We ran r2SCAN ΔSCF on r2SCAN+rVV10 geometries on a surface O atom (bonded to H and Si, and to Ta of the adsorbate; level with the adsorbate-free surface's top heavy atom) beside the adsorbed product of the step O-TaCl4* + BEt3 → O-TaEtCl3* + BEt2Cl (earlier: TaCl5 binds at O-H and loses Cl as HCl) on α-cristobalite SiO2(101) with 4.9 single silanols per nm² (coverage 0.61 per nm²) (remark: its lab check passed, but had no case like this; the product may have lower forms) and found that its core-level O 1s binding energy (from the vacuum level of the adsorbate-free surface, calibrated to one measured line) is 539.09 eV, its core-level O 1s binding-energy shift (relative to the substrate's own line) is 1.12 eV, its initial-state part of the O 1s shift (relative to the substrate's own line) is 0.99 eV and its final-state (screening) part of the O 1s shift (relative to the substrate's own line) is 0.13 eV.
When a free-standing 2.95 nm thick (110) film of cubic ruthenium monoaluminide (Pm-3m, #221) (14 atomic layers, with 7.9 N atoms/nm² adsorbed in an ordered layer on the top face, 300 K, current along [001]) is calculated with PBEsol on rescaled r2SCAN geometries (remark: not checked against measurements; functionals differ widely on its moments), the ballistic conductance per width is 42.0 G₀/nm, the ballistic conductance per cross-sectional area is 1.10 ×10¹⁵ S/m², the ratio to the bulk's ballistic conductance per area is 0.862, the ratio to the bulk's conductivity (at the same constant relaxation time) is 0.648 and the ratio to the clean film's ballistic conductance (along the same crystal direction) is 0.920.
When gaseous Mo(NtBu)2Cl2 is calculated with PBE0-D3(BJ), the dipole moment is 4.66 D, the HOMO energy is -7.25 eV, the calculated HOMO-LUMO gap is 5.03 eV, the zero-point energy is 673.1 kJ/mol, the standard entropy at 298 K is 565 J/(mol K) and the harmonic wavenumber of the strongest infrared band is 1268 cm-1.
We ran detailed balance with unit sticking on RPBE//rev-vdW-DF2 on NO* on Cu(111) (remark: the same calculation in rev-vdW-DF2 missed its lab check on binding energies) and found that its log10 of the desorption rate constant in s⁻¹ (200 °C) is 9.8, its log10 of the desorption rate constant in s⁻¹ (300 °C) is 10.9 and its log10 of the desorption rate constant in s⁻¹ (400 °C) is 11.6.
When H2S adsorbed on GaAs(100)-(2×2), ending in As-S pairs (coverage 0.78 per nm², intact) is calculated with r2SCAN+rVV10, the shortest nonbonded distance from adsorbate S to surface As is 3.54 Å and the largest change in S-H bond length on adsorption is 0.005 Å.
When an isolated pair of neutral Cu and Pt atoms (lowest electronic state found, head-on collision, by centre-of-mass energy) is calculated with scalar-relativistic Hartree-Fock (remark: not checked against measurements; lacks spin-orbit coupling, which matters here), the distance of closest approach (at 1 eV) is 2.005 Å, the distance of closest approach (at 3 eV) is 1.851 Å, the distance of closest approach (at 10 eV) is 1.618 Å, the distance of closest approach (at 30 eV) is 1.380 Å and the distance of closest approach (at 100 eV) is 1.108 Å.
We ran HSE06 (partly with r2SCAN force constants) + T-matrix and Boltzmann transport on Sb on Si's site in beta-Si3N4 (P63/m) (charge +1, no free-carrier scattering, 1e20 defects/cm³) (remark: the same calculation in r2SCAN missed its lab check on dopants that give free carriers; the defect's scattering is probably a little low; may not be converged in the phonon mesh; this method makes the pure crystal's conductivity far too high) and found that its lattice thermal conductivity at 300 K (perpendicular to c) is 56.8 W/(m K) and its lattice thermal conductivity at 300 K (along c) is 103 W/(m K).
When tetragonal lanthanum platinum borocarbide (I4/mmm, #139) (r2SCAN structure) is calculated with HSE06 + Boltzmann transport with a constant mean free path (remark: not checked against measurements), the transverse orbital magnetoresistance Δρ/ρ (averaged over three axes, with field times mean free path at 100 T nm) is 1.6 %, the transverse orbital magnetoresistance Δρ/ρ (averaged over three axes, with field times mean free path at 1000 T nm) is 32 %, the longitudinal orbital magnetoresistance Δρ/ρ (averaged over three axes, with field times mean free path at 100 T nm) is 0.66 % and the longitudinal orbital magnetoresistance Δρ/ρ (averaged over three axes, with field times mean free path at 1000 T nm) is 19 %.
When hexagonal ScRu2 (P63/mmc, #194) is calculated with r2SCAN + Boltzmann transport (remark: this method missed its lab check; the mean free path is too short for Boltzmann transport to be reliable), the phonon-limited resistivity at 373 K (along a) is 95.1 μΩ cm, the phonon-limited resistivity at 373 K (along c) is 57.7 μΩ cm and the phonon-limited resistivity at 373 K (averaged over directions) is 78.2 μΩ cm.
When As on B's site in zinc-blende BP (F-43m) (neutral) is calculated with HSE06 (remark: rough, as its electronic state depends on the k-points; the force constants are rough), the on-site force constant of As (softest direction) is 19.1 eV/Å², the on-site force constant of As (intermediate direction) is 19.1 eV/Å² and the on-site force constant of As (stiffest direction) is 19.9 eV/Å².
We ran optB88-vdW//r2SCAN+rVV10 on tricarbonyl(trimethylenemethane)ruthenium adsorbed on a full inhibitor layer of 1,2,4-triazole (bound by triazole → C2H3N3*; 3.8 per nm²), less one molecule per cell, on pristine Ru(0001) (1.57 nm² cell) (remark: not checked against measurements; it binds more strongly between the inhibitors) and found that its molecular adsorption energy (negative if bound) is -0.93 eV.
We ran LDA on r2SCAN+rVV10 geometries on a free-standing (001) slab of tetragonal (P42/nmc) Hf0.5Zr0.5O2 with 6 cation layers (indexed on a 3.6 × 3.6 × 5.2 Å cell, Hf and Zr in alternate planes, with 4 H2O taken up on each face per 26 Å² cell) (remark: not checked against measurements) and found that its energy of the crystal that it was cut from relative to the bulk monoclinic (P21/c) phase is 84.5 meV per cation.
We ran ωB97X-D3(BJ) on gaseous RhCl(PF3)⁺ (doublet, cation of: chloro(trifluorophosphine)rhodium) and found that its Rh-Cl distance is 2.194 Å, its Rh-P distance is 2.160 Å and its Cl-Rh-P angle is 82 degrees.
When an O atom (neighbours Ga at 1.84 Å (which has 3 O), Zn at 1.95 Å (4 O), In at 2.16 Å (6 O); 3.06 Å from the defect) at an O vacancy (charge 0; the missing O was bonded to 1 In, 2 Ga and 1 Zn; nearest metals Ga at 1.7 Å, Zn at 1.8 Å, In at 2.4 Å, Ga at 2.5 Å and Ga at 3.4 Å) in a-InGaZnO4 (low density, 5.53 g/cc) is calculated with LAK with a full core hole on r2SCAN geometries (remark: such values missed their lab check; a learned potential made the glass), the shift of the onset of the O K-edge absorption (relative to the same atom without the defect) is -0.40 eV and the shift of the centroid of the O K-edge absorption (relative to the same atom without the defect) is 0.31 eV.
We ran LAK + Boltzmann transport with a constant mean free path on cubic lutetium dodecaboride (Fm-3m, #225) (r2SCAN structure) (remark: not checked against measurements) and found that its transverse orbital magnetoresistance Δρ/ρ (averaged over three axes, with field times mean free path at 100 T nm) is 0.32 %, its transverse orbital magnetoresistance Δρ/ρ (averaged over three axes, with field times mean free path at 1000 T nm) is 14 %, its longitudinal orbital magnetoresistance Δρ/ρ (averaged over three axes, with field times mean free path at 100 T nm) is 0.15 % and its longitudinal orbital magnetoresistance Δρ/ρ (averaged over three axes, with field times mean free path at 1000 T nm) is 5.3 %.
We ran PBE0-D3(BJ)/SMD//B3LYP-D4 with no outer waters on the aqueous conversion of [Hf(C2O4)(OH)4]²⁻ (distorted octahedral, singlet, ligand bound by 2 carboxyl O) to [Hf(C2O4)(OH)4(H2O)]²⁻ (pentagonal bipyramidal, singlet, ligand bound by 2 carboxyl O) (balanced by liquid water; ligand, in any protonation state: oxalate) (remark: not checked against measurements) and found that its standard Gibbs energy change at 25 °C is 31.3 kJ/mol.